Calculated properties

compound & space group & system & theory & remark & result \\
\hline
monoclinic hafnia & P21/c, monoclinic & Li at an interstitial site paired with C at the O position & hybrid DFT (HSE06) & C_O–Li_i(+5) may not be converged & total spin moment for q = +5 0 μ_B \\
silicon-I & - & C at an interstitial site paired with a substitutional N atom & hybrid DFT (HSE06) & - & total spin moment for q = +1 0 μ_B; total spin moment for q = 0 1 μ_B; total spin moment for q = -1 0 μ_B \\